First-principles data

With r²SCAN+rVV10, we obtain for the reaction MoCl5 → MoCl4* + Cl* at a full inhibitor layer of 1,2-ethanedithiol (bound by ethanedithiol → C2H5S2* + ½ H2; 3.4 per nm²), less one molecule per cell, on bare W(110) (1.48 nm² cell) (remark: an unconfirmed saddle; other bonds change too; the inhibitors move aside, over an unknown barrier) a Bader partial charge on the reacting Mo atom in the transition-state structure of 1.01 e and a Bader partial charge on the reacting Cl atom in the transition-state structure of -0.61 e.